Simulation summary

- Zn impurity in a Σ5(001) twist boundary of FCC Cu, 1.56 solutes per nm² of boundary: r2SCAN meta-GGA (remark: this method missed its lab check) solute segregation energy from its most stable site in bulk Cu to the most favourable segregation site (negative for exothermic segregation) -0.12 eV